Calculated properties

## C26H12Se8 (space group No. 2)
rVV10 results
D_calc: 2.534 g cm⁻³
average nearest-neighbour interatomic distance: 1.320 Å
a: 6.394 Å
b: 13.52 Å
unit-cell parameter c: 15.28 Å
average of the 2 shortest interatomic distances from the Se site: 1.904 Å